DFT results

| Compound | System | Functional | Remark | Result |
|---|---|---|---|---|
| H-covered Si(001)-2×1 | reaction SiHSiH3(g) + H* → SiH2(SiH3)* (insertion in a surface bond) at a surface Si atom, 2.36 nm² cell | r²SCAN+rVV10 | - | product-state bond length of the newly formed Si–Si bond 2.34 Å; d_Si-H (new bond, final state) 1.49 Å |
| Si(001) 2×1 surface, H-terminated away from the reaction site, with one Sb atom in the nearest top-layer site of the same kind not bonded to the reaction site | reaction SiH2Cl2(g) → SiH2Cl* + Cl* (dissociative adsorption) at the two atoms of one dimer (bare Si and bare Si), no H on Sb, 2.36 nm² cell | r²SCAN+rVV10 | - | product-state bond length of the newly formed Si–Si bond 2.33 Å; d_Cl-Si (new bond, final state) 2.09 Å |
| clean Si(001)-2×1 with one As atom at the nearest top-layer site of the same type, not bonded to the site | reaction Si2H6(g) → Si2H5* + H* (dissociative adsorption) at the two atoms of one dimer (bare Si and bare Si), 2.36 nm² cell | r²SCAN+rVV10 | - | product-state bond length of the newly formed Si–Si bond 2.34 Å; d_H-Si (new bond, final state) 1.49 Å |
| (2×1) structure of the clean Si0.5Ge0.5(001) surface | reaction SiH4(g) → SiH3* + H* (dissociative adsorption) at the two atoms of one dimer (bare Si and bare Si), 2.46 nm² cell | r²SCAN+rVV10 | one random arrangement of the alloy | product-state bond length of the newly formed Si–Si bond 2.33 Å; d_H-Si (new bond, final state) 1.49 Å |
| 4H-polytype SiC(0001) covered by H | reaction SiH4(g) + H* → SiH3* + H2(g) (exchange with a surface group; the molecule's Si atom gives one of its own H atoms to the leaving group, and takes the surface's) at a surface Si atom, 0.98 nm² cell | r²SCAN+rVV10 | - | product-state bond length of the newly formed Si–Si bond 2.52 Å; d_Si-H (new bond, final state) 1.52 Å |
| (2×1) structure of the clean Si0.75Ge0.25(001) surface | reaction SiH3CH3(g) → SiH2CH3* + H* (dissociative adsorption) at the two atoms of one dimer (bare Si and bare Si), 2.41 nm² cell | r²SCAN+rVV10 | one random arrangement of the alloy | product-state bond length of the newly formed Si–Si bond 2.34 Å; d_H-Si (new bond, final state) 1.49 Å |
| clean Si(001)-2×1 with one Ga atom at the nearest top-layer site of the same type, not bonded to the site | reaction Si2H6(g) → Si2H5* + H* (dissociative adsorption) at the two atoms of one dimer (bare Si and bare Si), 2.36 nm² cell | r²SCAN+rVV10 | - | product-state bond length of the newly formed Si–Si bond 2.34 Å; d_H-Si (new bond, final state) 1.49 Å |
| clean Si(001)-2×1, with one P atom just under the site | reaction SiH4(g) → SiH3* + H* (dissociative adsorption) at the two atoms of one dimer (bare Si and bare Si), 2.36 nm² cell | r²SCAN+rVV10 | - | product-state bond length of the newly formed Si–Si bond 2.34 Å; d_H-Si (new bond, final state) 1.49 Å |